With r2SCAN meta-GGA, we obtain for interstitial Mn in NbSi2 [P6222] a Bader charge on Mn of -1.02 e, an atomic magnetic moment of manganese of 0.84 μ_B, a relaxation volume of 14.6 Å³, a closest Mn-Si contact of 2.14 Å and a closest Mn-Nb contact of 2.67 Å.

Calculations on an O atom (neighbours Ga at 2.03 Å (which has 5 O), Ga at 2.04 Å (5 O), In at 2.18 Å (5 O), In at 2.37 Å (6 O); 2.42 Å from the defect) at interstitial H (charge -1; as H on metal; nearest metals Ga at 1.7 Å, In at 2.2 Å, In at 2.8 Å, Ga at 2.9 Å and Ga at 3.1 Å) in amorphous In-Ga-O with In:Ga = 2:1 with LAK ΔSCF on r2SCAN geometries (remark: not checked against measurements; a learned potential made the glass; the structure isn't a minimum in HSE06; usually not the lowest form at this charge; without the cell's charged background, about 0.2 eV higher per unit of positive charge) yield an O 1s core-level shift (CLS) from the mean O binding energy in the pristine film of -0.12 eV.